Calculated properties

HISS run on CaMnOS [Cmc21], (100) surface, 7.5 Å film (remark: not the ground state; doubtful: the cells may differ in a second way, such as a distortion that only some of them made, so their differences needn't come from the stated change) finished: ionization potential (IP) = 5.18 eV
LDA run on K3Cl2I [P-3m1], (11-20) surface, 4.6 Å film finished: ionization potential (IP) = 5.70 eV
HSE06 run on V2Cr2GaSe8 [Imm2], (110) surface, 10.1 Å film (remark: doubtful: this k-mesh is coarse for a metal) finished: ionization potential (IP) = 6.05 eV
HSE06 run on In3Al2N4As(11-20) slab [R3m], 3.5 Å film finished: ionization potential (IP) = 6.07 eV
HSE06 run on BaWN3 [C2/m], (001) surface, 12.4 Å film finished: ionization potential (IP) = 3.84 eV
HSE06 run on AgCuGeSe3(010) slab [Cc], 6.0 Å film finished: ionization potential (IP) = 5.68 eV
r²SCAN run on Ga3Al2P2Sb3 [R3m], (11-20) surface, 8.3 Å film finished: ionization potential (IP) = 5.14 eV
PBEsol run on MgPb4S2Se3(11-20) slab [R3m], 8.3 Å film (remark: doubtful: the cells may differ in a second way, such as a distortion that only some of them made, so their differences needn't come from the stated change) finished: ionization potential (IP) = 4.86 eV
r2SCAN+D4 run on francium sodium phosphide (FrNa2P) [Pmmn], (100) face, 5.0 Å film finished: ionization potential (IP) = 2.26 eV
SCAN run on Ca2H3Br(10-10) slab [P-3m1], 10.0 Å film finished: ionization potential (IP) = 3.54 eV
HISS run on radium zirconium oxide (Ra2ZrO4) [I4/mmm], (001) face, 13.8 Å film finished: ionization potential (IP) = 4.74 eV
HSE06 run on ordered Sn0.5Ge0.5Te(010) slab [Cm], 6.4 Å film finished: ionization potential (IP) = 4.75 eV